Calculated properties

Crystal & Space group & Functional & Colour CIELAB (L*) & Colour CIELAB (a*) & Colour CIELAB (b*) & Colour CIELAB (C*) \\
\hline
Pt₂LaB₂C & I4/mmm & DFT (r2SCAN) & 71 & 0.00 & 5 & 5 \\